* C–N bond scission in CN* to give C* + N* on the Ru(0001) surface precovered with 3.9 CN/nm², 1.02 nm² surface supercell: RPBE//rev-vdW-DF2 (remark: not checked against measurements) ΔrE for separately adsorbed species -0.31 eV
* moly disilicide (MoSi2) (I4/mmm, No. 139), C11b crystal, compressed along [110], cell otherwise free to relax: DFT-r2SCAN (remark: past the first instability in r2SCAN) smallest silicon–silicon separation at maximum stress between atoms that were neighbours at zero strain 2.31 Å, largest separation of initially neighboring silicon atoms at the highest stress reached 2.89 Å, shortest Mo–Si bond length at peak stress among bonds present in the unstrained crystal 2.35 Å, longest Mo-Si distance at maximum stress among pairs that are neighbours in the undeformed lattice 2.81 Å
* reaction cyclo[CH2CH2CH2CH2CH2]* → cyclo[CH2CH2CH2CH2CH]* + H* on Si-terminated TiSi(210) (axes b < c < a): optB88-vdW//rev-vdW-DF2 (remark: the same calculation in rev-vdW-DF2 missed its lab check) activation barrier relative to the adsorbed reactant 1.05 eV, transition-state energy relative to the gas-phase reactant 0.42 eV
* α-quartz silicon(IV) oxide (P3221, No. 154), P_Si–V_O complex, total magnetic moment 1 μB for q = 0 and 0 μB for q = -1, metastable configuration at q = -1: DD-r2SCAN (0/-) thermodynamic transition level above the valence band edge 8.10 eV, (0/-) thermodynamic transition level below the conduction band edge 2.48 eV